- free-standing (001) slab of monoclinic (P21/c) HfO2 with 6 cation layers, 26 Å² surface cell, 2 × (one O swapped for 2 F) on each of the top and bottom faces: r2SCAN+rVV10 (remark: not checked against measurements) mean cation Bader charge in cation layer 1 (counted from the surface, mean of both faces) 2.74 e, mean cation Bader charge in cation layer 2 (counted from the surface, mean of both faces) 2.65 e, mean cation Bader charge in cation layer 3 (counted from the surface, mean of both faces) 2.65 e
- a free-standing (111) film of 5 cation layers cut from cubic P-43m ZrO2, at -3% biaxial strain, bare, held to its symmetry: r2SCAN+rVV10 (remark: not checked against measurements; keeps its phase only while its symmetry is held) mean cation Bader charge in cation layer 1 (counted from the polarization's positive face) 2.68 e, mean cation Bader charge in cation layer 2 (counted from the polarization's positive face) 2.69 e, mean cation Bader charge in cation layer 3 (counted from the polarization's positive face) 2.70 e, mean cation Bader charge in cation layer 4 (counted from the polarization's positive face) 2.70 e, mean cation Bader charge in cation layer 5 (counted from the polarization's positive face) 2.68 e
- unsupported (-201) nanosheet of 6 cation layers taken from the θ polymorph of Al2O3 (C2/m), indexed with a = 11.8 Å, b = 2.9 Å, c = 5.6 Å, no adsorbates: r2SCAN+rVV10 (remark: not checked against measurements) mean cation Bader charge in cation layer 1 (counted from the surface, mean of both faces) 2.49 e, mean cation Bader charge in cation layer 2 (counted from the surface, mean of both faces) 2.50 e, mean cation Bader charge in cation layer 3 (counted from the surface, mean of both faces) 2.50 e
- unsupported (210) nanosheet of 11 cation layers taken from cubic rock-salt MgO (Fm-3m), clean surface: r2SCAN+rVV10 (remark: not checked against measurements) mean cation Bader charge in cation layer 1 (counted from the surface, mean of both faces) 1.67 e, mean cation Bader charge in cation layer 2 (counted from the surface, mean of both faces) 1.66 e, mean cation Bader charge in cation layer 3 (counted from the surface, mean of both faces) 1.67 e, mean cation Bader charge in cation layer 4 (counted from the surface, mean of both faces) 1.67 e, mean cation Bader charge in cation layer 5 (counted from the surface, mean of both faces) 1.67 e, mean cation Bader charge in cation layer 6 (counted from the surface, mean of both faces) 1.67 e
- polar o-phase (Pca21) Hf0.5Zr0.5O2 (101) film with 8 layers of metal ions and vacuum on both sides, c as the polar axis, Hf layers alternating with Zr layers, each surface carrying 2 adsorbed H2O per 37 Å²: r2SCAN+rVV10 (remark: not checked against measurements; it may have no barrier to the lower form; only metastable) mean cation Bader charge in cation layer 1 (counted from the polarization's positive face) 2.65 e, mean cation Bader charge in cation layer 2 (counted from the polarization's positive face) 2.66 e, mean cation Bader charge in cation layer 3 (counted from the polarization's positive face) 2.67 e, mean cation Bader charge in cation layer 4 (counted from the polarization's positive face) 2.67 e, mean cation Bader charge in cation layer 5 (counted from the polarization's positive face) 2.68 e, mean cation Bader charge in cation layer 6 (counted from the polarization's positive face) 2.67 e
- free-standing SnO2 in the rutile structure (P42/mnm, (110) slab, thickness = 4 cation layers), 2×1 slab model with a 43 Å² cross section, 2 HCl added to each of its two faces: r2SCAN+rVV10 (remark: not checked against measurements) mean cation Bader charge in cation layer 1 (counted from the surface, mean of both faces) 2.55 e, mean cation Bader charge in cation layer 2 (counted from the surface, mean of both faces) 2.60 e
- free-standing TiO2 in the rutile structure (P42/mnm, (110) slab, thickness = 4 cation layers), 2×1 slab model with a 38 Å² cross section, 5 H2O added to each of its two faces: r2SCAN+rVV10 (remark: not checked against measurements) mean cation Bader charge in cation layer 1 (counted from the surface, mean of both faces) 2.36 e, mean cation Bader charge in cation layer 2 (counted from the surface, mean of both faces) 2.36 e